r²SCAN+rVV10 predicts that the band of the bend of SiH bonded to Ge and two Si (2 modes per cell) at the reacting site after the step H* + H* → H2(g) (at two bonded surface atoms (Si-H and Ge-H)) on H-covered Si(110) (1.3 nm² cell) (remark: not checked against measurements; this method's intensities are noisy on Si and Ge, and weak ones by twofold or more; the product may have lower forms) has an infrared intensity (per cell, field normal to the surface) of 1.3 km/mol. r²SCAN+rVV10 predicts that the band of the antisymmetric C-H stretch of CH2 bonded to C and N (the higher in wavenumber of 2 such; one mode per cell) at the reacting site after the step Hf(NEtMe)4 → Hf(NEtMe)3* + NEtMe* on bare α-quartz SiO2(0001), closed by siloxane bridges (1.4 nm² supercell) (remark: not checked against measurements; the product may have lower forms) has an infrared intensity (per cell, field normal to the surface) of 1.9 km/mol.